Calculated properties

HSE06+D3(BJ)//r2SCAN+rVV10 gives a 2-atom Au cluster on β-Si3N4(10-10) with 4.5 NH2 and 4.5 NH per nm² (lowest form found, unreacted with the surface) (remark: the same calculation in r2SCAN+rVV10 missed its lab check; may include a change of the surface itself) a binding energy per atom relative to isolated adatoms (positive = bound) of 1.29 eV, an energy required to detach a single atom from the cluster onto the bare surface as an isolated adatom of 2.59 eV and an energy released per atom on forming the adsorbed cluster from free gas-phase atoms (positive if exothermic) of 2.45 eV.
GGA-PBEsol gives a 3-atom Mg cluster on α-cristobalite SiO2(101) with 4.9 single silanols per nm² (lowest form found, unreacted with the surface) (remark: the same calculation in r2SCAN+rVV10 missed its lab check; may include a change of the surface itself) a binding energy per atom relative to isolated adatoms (positive = bound) of 0.20 eV, an energy required to detach a single atom from the cluster onto the bare surface as an isolated adatom of 0.46 eV, an E/atom above the bulk metal of 1.33 eV and an energy released per atom on forming the adsorbed cluster from free gas-phase atoms (positive if exothermic) of 0.39 eV.
RPBE predicts that 6-atom Re cluster on the Rh(111) surface (lowest-energy isomer identified, without surface reaction) (remark: the same calculation in r2SCAN+rVV10 missed its lab check) has a binding energy per atom relative to isolated adatoms (positive = bound) of 1.10 eV, an energy required to detach a single atom from the cluster onto the bare surface as an isolated adatom of 1.49 eV, an E/atom above the bulk metal of 1.35 eV, an energy released per atom on forming the adsorbed cluster from free gas-phase atoms (positive if exothermic) of 5.69 eV, an E_4 + E_2 − E_N (adsorbed clusters, N the total number of atoms) of 2.21 eV and an E_3 + E_3 − E_N (adsorbed clusters, N the total number of atoms) of 1.92 eV.
r2SCAN+rVV10 gives an adsorbed Pt6 cluster on otherwise adsorbate-free wurtzite ZnO(10-10) (lowest-energy isomer identified, without surface reaction) (remark: this method missed its lab check; the intact adatom is only metastable; rests on an intact structure that is metastable against reacting with the surface) a binding energy per atom relative to isolated adatoms (positive = bound) of 1.50 eV and an energy required to detach a single atom from the cluster onto the bare surface as an isolated adatom of 2.12 eV.
r2SCAN+rVV10 gives 2-atom Ta cluster on the Ti(0001) surface (lowest-energy isomer identified, without surface reaction) (remark: this method missed its lab check; the slab's magnetism may be an artefact) a binding energy per atom relative to isolated adatoms (positive = bound) of 0.38 eV and an energy required to detach a single atom from the cluster onto the bare surface as an isolated adatom of 0.75 eV.
r2SCAN+rVV10 gives Nb_4 supported on non-terminated Ge(100) with a p(2×2) buckled-dimer structure (lowest-energy isomer identified, without surface reaction) (remark: this method missed its lab check; may include a change of the surface itself; an atom lies within the surface; the flat form isn't level) a binding energy per atom relative to isolated adatoms (positive = bound) of 0.31 eV and an energy required to detach a single atom from the cluster onto the bare surface as an isolated adatom of 1.21 eV.